Computed values

Al2EuSi2 [P-3m1, #164], (11-20) surface plane, 8.4 Å thick
functional: GGA-PBE
net magnetic moment: 1.40 μB per atom

3R-MoS2, isolated sheet, 2L
functional: HSE06@PBE
remark: doubtful: the step to a band edge, which was taken from another method's bands, may not hold here
calculated smallest direct gap: 2.357 eV

Au2Sc [I4/mmm, #139], (0 0 1) surface plane, 17.6 Å thick
functional: GGA-PBE
surface energy: 1.36 J/m²

ZrHfSe2Te2 [P2/m, #10], neutral hafnium-on-zirconium antisite defect (HfZr), cell size N_atoms = 24
functional: PBE+D3(BJ)
mean outward shift of the defect site's first shell of neighbours: -0.020 Å
largest shift of a host atom: 0.024 Å

Ta2ZrC3 [P-3m1, #164], neutral vacant tantalum site (VTa), vs. pure elements, 24 atoms/cell
functional: r2SCAN meta-GGA
formation energy: 5.62 eV

epsilon-TaN [P-62m, #189], (10-10) surface plane, 12.0 Å thick
functional: GGA-PBEsol
mean distance to the nearest neighbour: 2.075 Å
distance between the film's outermost nuclei: 10.13 Å
shortest distance between two atoms: 2.038 Å

Sc3AlN4 [R-3m], (11-20) surface, 7.8 Å film
functional: GGA-PBE
mean distance to the nearest neighbour: 2.081 Å
distance between the film's outermost nuclei: 6.259 Å
shortest distance between two atoms: 1.941 Å

Heusler Ni2MnSn [Fm-3m], (110) surface, 8.4 Å film
functional: GGA-PBEsol
mean distance to the nearest neighbour: 2.504 Å
distance between the film's outermost nuclei: 6.939 Å
shortest distance between two atoms: 2.454 Å

SiGe2N4 [P21/m, #11], neutral vacant germanium site (VGe) (site 2 of 2), cell size N_atoms = 28
functional: AM05
net spin moment of the cell: 3.938 μB
largest spin moment on one atom: 0.768 μB

InAlO3 [C2/m], neutral Al-on-In antisite, 30-atom cell, from the pure elements
functional: GGA-PBEsol
remark: doubtful: it includes the strain energy of another functional's geometry
formation energy: -2.72 eV

TaZrC2 [R-3m, #166], boron incorporated on the carbon sublattice (BC), site fraction 1/14
functional: RPBE
remark: doubtful: it includes the strain energy of another functional's geometry
substitution energy: 0.44 eV

MgCuAl2 [Cmcm], (001) surface, 14.2 Å film
functional: r2SCAN meta-GGA
remark: doubtful: it includes the strain energy of another functional's geometry
surface energy: 1.54 J/m²